formula & space group & system & theory & remark & result \\
\hline
HfZrO4 & Pc & Au on Hf's site, polar orthorhombic phase, Hf and Zr in alternate (001) planes, charge -1 & DFT (r2SCAN) & such values missed their lab check, which had only other elements & initial-state Zr 3d core-level binding energy shift relative to the pristine crystal for an atom 3.3 Å from the defect center -0.18 eV; initial-state Zr 3d core-level binding energy shift relative to the pristine crystal for an atom 3.4 Å from the defect center -0.04 eV; zirconium 3d initial-state core-level shift (CLS) in binding energy with respect to the pristine crystal, for the one atom with the lower value among 2 inequivalent types 3.5 Å from the center of the defect -0.24 eV; initial-state ΔE$_{B}$(Zr 3d) w.r.t. perfect crystal (one atom at r = 3.5 Å from defect center, higher-valued of 2 site types at this r) -0.06 eV \\
baddeleyite (zirconium(IV) oxide) & - & Rh$_\text{Zr}$ defect, defect charge of -1 & DFT (r2SCAN) & such values missed their lab check, which had only other elements & initial-state Zr 3d core-level binding energy shift relative to the pristine crystal for an atom 3.1 Å from the defect center -0.16 eV; initial-state Zr 3d core-level binding energy shift relative to the pristine crystal for an atom 3.3 Å from the defect center -0.14 eV; zirconium 3d initial-state core-level shift (CLS) in binding energy with respect to the pristine crystal, for the one atom with the lower value among 2 inequivalent types 3.4 Å from the center of the defect -0.20 eV; initial-state ΔE$_{B}$(Zr 3d) w.r.t. perfect crystal (one atom at r = 3.4 Å from defect center, higher-valued of 2 site types at this r) -0.14 eV; zirconium 3d initial-state core-level shift (CLS) in binding energy with respect to the pristine crystal, for the one atom with the lower value among 2 inequivalent types 3.6 Å from the center of the defect -0.36 eV; initial-state ΔE$_{B}$(Zr 3d) w.r.t. perfect crystal (one atom at r = 3.6 Å from defect center, higher-valued of 2 site types at this r) -0.27 eV \\